{"formula": "RuAu4", "sg": "R-3m, No. 166", "xc": "DFT (PBE)", "volume [Å³/atom]": 17}
{"formula": "HfSSe", "case": "freestanding sheet", "xc": "PET-OMat-S (machine-learned potential)", "remark": "without LO-TO splitting", "highest zone-center phonon frequency [cm-1]": 300}